First-principles data

| Formula | Symmetry | System | Method | Remark | Result |
|---|---|---|---|---|---|
| the reaction NH3* → NH2* + H* on Mo/N-terminated β-Mo2N(001) | - | - | r2SCAN+rVV10//rev-vdW-DF2 | not checked against measurements; the program warned about an electronic state | reaction energy (each species adsorbed separately) -0.26 eV |
| tetragonal moly disilicide (101) | I4/mmm | outer planes as cut: Si/Si/Mo/Si at depths of 0.0/1.0/2.0/3.0 Å, axes: 3.2 × 3.2 × 7.9 Å | RPBE//rev-vdW-DF2 | not checked against measurements | surface energy (at mid-range chemical potentials) 2.53 J/m2 |
| amorphous InGaZnO4 | - | Ga atom (bonded to 4 O; 3.86 Å from the defect) at an O vacancy (charge +2; the missing O was bonded to 1 Ga and 2 Zn; nearest metals Zn at 1.9 Å, Ga at 2.1 Å, Zn at 2.6 Å, Zn at 2.8 Å and Zn at 3.3 Å) | r2SCAN meta-GGA | not checked against measurements; a learned potential made the glass; without the cell's charged background, about 0.2 eV higher per unit of positive charge; with the core hole its sign may differ | initial-state Ga 1s binding-energy shift (relative to its element's mean in the defect-free film) -0.04 eV; initial-state Ga 1s binding-energy shift (relative to the same atom without the defect) -0.08 eV |
| monoclinic hafnium(IV) oxide | P21/c | vacancy-Nb pair (V_O–Nb_Hf), on O bonded to 4 Hf at 2.20 Å on average, magnetization 2 μB per cell at charge -1 and 1 μB per cell at charge -2 | HSE06 hybrid DFT | - | mass-weighted displacement ΔQ between the charge states (-1/-2) 2.40 amu^½ Å; largest displacement of an atom between the charge states (-1/-2) 0.16 Å |
| reaction SeOCl(g) + e⁻ → SeCl⁺(g) + O(g) + 2e⁻ | - | - | B2GP-PLYP-D3(BJ)//ωB97X-D3(BJ) | not checked against measurements | thermochemical threshold energy at 0 K 13.15 eV |
| interfacial Pd in the Cu(111)/Ta-TaN(0001) coincidence interface (Ta-terminated TaN, WC structure type) | - | one solute atom per 0.66 nm², with TaN strained -0.6% and -0.6% to fit a 4:3 surface-cell match at 30° rotation | r2SCAN meta-GGA | not checked against measurements; an idealized interface, with no sites tried inside the TaN; the host has moments that may be an artifact; the conductor would break within itself first | free-surface segregation energy from a substitutional site in bulk Cu (negative if bound) (solute on the Cu fracture surface) -0.19 eV |
| amorphous In-Ga-Zn-O (In:Ga:Zn = 3:1:2) | - | O atom (bonded to 1 In, 1 Ga and 2 Zn; 3.19 Å from the defect) at an O vacancy holding one H (charge +1; as H on metal; the missing O was bonded to 1 In, 1 Ga and 2 Zn; nearest metals Zn at 2.0 Å, Zn at 2.0 Å, In at 2.5 Å, Ga at 2.9 Å and Ga at 3.2 Å) | LAK on r2SCAN geometries | such values missed their lab check; a learned potential made the glass | quadrupole coupling C_Q of ¹⁷O -2.71 MHz |
| Ag at the Σ27 (115)[1-10] symmetric tilt grain boundary in fcc Cu | - | Cu-site substitution, solute areal density 3.01 nm⁻² | LAK + Landauer transport | the same calculation in r2SCAN missed its lab check on pure metals' clean boundaries; may depend on the cell's size; may not be converged | specific resistance added to the clean boundary's 0.019 fΩ m²; specific resistance 0.143 fΩ m²; mean electron reflection probability 13.9 %; Landauer conductance per area 0.9707 ×10¹⁵ S/m² |
| aqueous cleavage of the Si-O bond of Si(CH(CH3)2)(OH)2-OSiH3 (a cluster model of a low-k film or a silane's monolayer) by HF with H3O⁺ | - | 3 further explicit waters, etchant at 1 mol/L, its parts already together, a second alternative to the lowest path found, associative path | PBE0-D3(BJ)/SMD//B3LYP-D4 | this method missed its lab check; a structure keeps a stray imaginary mode | Gibbs energy barrier at 25 °C (largest rise from the reactants or any minimum reached first) 81.3 kJ/mol |
| two-atom system of uncharged Mn and Pd in free space | - | lowest electronic state found, relative to the separated-atom limit | scalar-relativistic PBE0 | not checked against measurements | interaction energy (1.2 Å apart) 44.86 eV; interaction energy (1.3 Å apart) 28.57 eV; interaction energy (1.4 Å apart) 18.37 eV; interaction energy (1.5 Å apart) 11.11 eV; interaction energy (1.6 Å apart) 6.273 eV; interaction energy (1.8 Å apart) 0.990 eV |
| chlorinated rutile TiO2(110), with 2.6 terminal Cl and 2.6 bridging Cl per nm² | - | etch step *TiCl2 + *O + HF(g) + H2O(g) → *TiCl2-F + *O-H + H2O(g) (HF splitting its H-F bond over TiCl2 and O, with H2O as the proton's relay), at a site where one Ti atom starts bonded to O at 1.83, O at 1.84, O at 1.96, O at 2.01, Cl at 2.47, Cl at 2.50 Å, 1.15 nm² cell | r2SCAN+rVV10 | not checked against measurements; a barrierless path may exist; a higher saddle may lie on the way; includes the strain of a crowded layer; sensitive to the slab's thickness; the barrier may be largely the molecule's release from another site; the saddle covers only a later part of the step | activation barrier (from the adsorbed state) 1.05 eV; transition-state energy (relative to the separated reactants) -1.28 eV |
| an extra Ru atom in amorphous Zn2SiO4 | - | charge +2, Fermi level at mid-gap, mean over cells' lowest sites | PBEsol on r2SCAN geometries | not checked against measurements; a learned potential made the glass | solution energy (against bulk Ru) 2.38 eV; solution energy (against a free Ru atom) -5.38 eV |